SiH$_3$Cl over a complete fcc-hollow H adlayer on Ru(0001), molecular adsorbate, areal density 0.99 nm⁻²; r2SCAN+rVV10; deformation energy of the surface: 0.00 eV; deformation energy of the adsorbate: 0.00 eV; interaction energy of the deformed adsorbate and surface: -0.31 eV; nonlocal dispersion term of the adsorption energy: -0.23 eV; zero-point energy change on adsorption: 0.01 eV; highest harmonic wavenumber of the adsorbate: 2251 cm-1
amorphous SiO2 with 4.1 OH per nm², carrying the product of O-H* + Ru(C6H6)(chd) → O-Ru(C6H6)(chd·H)*, reaction Ru(C6H6)(chd·H)* + H2 → RuH(C6H6)(chd·H)* + H* (with that H on an atom that held the fragment, and then RuC12H16 leaves to the gas), A = 1.45 nm² per cell; HSE06-D3(BJ)//r2SCAN+rVV10 (remark: not checked against measurements; a lower path may exist; one patch of a glass that a learned potential made; the precursor's own reaction is doubtful; the reference surface relaxed to a lower form; the slab has a lower form); activation barrier (from the adsorbed state): 0.75 eV; transition-state energy (relative to the separated reactants): 0.64 eV
OH/Si(111) at 1 ML coverage (one OH on every topmost Si), etch step (*Si)3Si(OH) + HCl(g) → (*Si)3SiCl + H2O(g) (HCl replacing OH), simulation cell of 1.15 nm²; r2SCAN+rVV10; length of the new Si-Cl bond in the product: 2.11 Å
gaseous PCl2(SH)⁺, doublet, cation of: dichloro(sulfanyl)phosphine; ωB97X-D3(BJ); Hirshfeld charge on the P atom: 0.39 e; Hirshfeld charge on each Cl atom: 0.15 e; Hirshfeld charge on the sulfanyl ligand: 0.31 e; Hirshfeld spin population on the P atom: 0.50; Hirshfeld spin population on each Cl atom: 0.15; Hirshfeld spin population on the sulfanyl ligand: 0.24
amorphous Si$_2$N$_2$O (1.7 NH$_2$/nm², 3.4 OH/nm², 3.4 NH/nm²), butanethiol adsorbed, 10 Pa gas pressure, 1.18 nm² cell; transition-state theory on optB88-vdW//r2SCAN+rVV10 (remark: not checked against measurements; one patch of a glass that a learned potential made; the slab has a lower form); log10 of the equilibrium fractional coverage by the intact molecule, ignoring reactions (250 °C): -5.5
the reaction SiH2OH* → SiHOH* + H* on Ru/Si-terminated CsCl-type RuSi(110); RPBE//rev-vdW-DF2; activation barrier from the adsorbed reactant: 0.56 eV
gas-phase dissociation NiF(dmamp) → NiF + dmamp, dmamp: 1-dimethylamino-2-methyl-2-propoxo; PBE0-D3(BJ)//ωB97X-D3(BJ) (remark: not checked against measurements); bond dissociation energy at 0 K: 4.54 eV
Al(N(CH$_3$)$_2$)2* + CuI* → Al(N(CH$_3$)$_2$)2I* + Cu* on the Al-terminated θ-CuAl$_2$(001) surface; harmonic transition-state theory on optB88-vdW//rev-vdW-DF2 (remark: the same calculation in rev-vdW-DF2 missed its lab check on barriers); log10 of the forward rate constant in s⁻¹ (200 °C, per site at unit coverages): 6.3; log10 of the forward rate constant in s⁻¹ (300 °C, per site at unit coverages): 7.2; log10 of the forward rate constant in s⁻¹ (400 °C, per site at unit coverages): 7.9
amorphous In-Ga-Zn oxide (In:Ga:Zn = 3:1:2), O atom (bonded to 2 In, 1 Ga and 1 Zn; 3.68 Å from the defect) at interstitial H (charge +1; as a hydroxyl; nearest metals In at 2.6 Å, In at 2.6 Å, In at 2.7 Å, Ga at 2.8 Å and Ga at 2.9 Å); LAK on r2SCAN geometries (remark: such values missed their lab check; a learned potential made the glass); quadrupole coupling C_Q of ¹⁷O: 2.54 MHz
gaseous Zr(O)H⁻, singlet, anion of: hydridooxozirconium; PBE0-D3(BJ)//ωB97X-D3(BJ); electronic energy of the triplet relative to the singlet: 0.18 eV
Mo (Im-3m), vacancy of Mo, in the lowest form on its migration path; DFT-r2SCAN (remark: the same calculation in PBEsol missed its lab check); relaxation volume: -5.5 Å³
a-InGaZnO$_4$ at a low density of 4.75 g/cm³, In atom (neighbours O at 2.04, 2.06, 2.20 and 2.25 Å; nearest metal In at 3.26 Å; 2.31 Å from the defect) with the most spin in its sphere at an O vacancy (charge +1; the missing O was bonded to 3 In; nearest metals In at 2.1 Å, In at 2.3 Å, In at 2.5 Å, Ga at 3.2 Å and Zn at 3.6 Å); HSE06 on r2SCAN geometries (remark: not checked against measurements; a learned potential made the glass; it may ionize in a larger cell; this method's Ga and In couplings were 30 to 70% too small in two measured radicals; the isotropic part lacks core polarization; this form is never the stable one in HSE06); isotropic ¹¹⁵In hyperfine coupling: 1763 MHz; principal ¹¹⁵In hyperfine value (smallest in size): 1748 MHz; principal ¹¹⁵In hyperfine value (middle in size): 1752 MHz; principal ¹¹⁵In hyperfine value (largest in size): 1787 MHz